Q: What does r2SCAN give for YScMg6 [P4/mmm]?
A: The real relative permittivity (n² − k²) at 633 nm is -6.5 and the ε_2 at 633 nm is 20.

Task: estimate the r2SCAN result for SrRhAs [I41md].
Answer: ε_2 at 0.5 eV excluding the intraband (Drude) term 50, ε_2 at 0.75 eV excluding the intraband (Drude) term 27, ε_2 at 1 eV excluding the intraband (Drude) term 28, ε_2 at 1.25 eV excluding the intraband (Drude) term 28, ε_2 at 1.5 eV excluding the intraband (Drude) term 17 and ε_2 at 2 eV excluding the intraband (Drude) term 11

Task: estimate the r2SCAN+rVV10 result for C14H12O8SZn [P2/c].
Answer: average partial charge on zinc by Bader partitioning 1.41 e, average partial charge on hydrogen by Bader partitioning 0.29 e, average partial charge on carbon by Bader partitioning 0.20 e, average partial charge on oxygen by Bader partitioning -1.29 e and average partial charge on sulfur by Bader partitioning 2.66 e

Task: estimate the r2SCAN+rVV10 result for NpI3 (neptunium triiodide) [Cmcm].
Answer: intralayer electron effective mass 19 m0, electron density-of-states effective mass 6.5 m0, N_c at 300 K 4.2e+20 per cm³, energy separation to the next conduction band of the same spin 0.00 eV, hole effective mass m_h* 2.3 m0 and in-plane hole effective mass 1.8 m0

Task: estimate the HSE06 result for BiAlSr [Pnma].
Answer: calculated band gap 0.00 eV

Q: What does r2SCAN give for Ce4N2Se3 [C2/c]?
A: The nearest-neighbour Ce–N distance is 2.32 Å and the nearest-neighbour Ce–Se distance is 3.02 Å.

Q: What does r2SCAN give for Rh5TiZr4 [P4/mmm]?
A: The average atomic basin volume of zirconium from Bader analysis is 13.6 Å³, the average atomic basin volume of titanium from Bader analysis is 9.5 Å³ and the average atomic basin volume of rhodium from Bader analysis is 21.2 Å³.

Task: estimate the r2SCAN result for DyLiO2 [Pnma].
Answer: hole effective mass along the b axis 3.3 m0, hole mass along the a-axis 3.5 m0 and m*_h,∥c 5.7 m0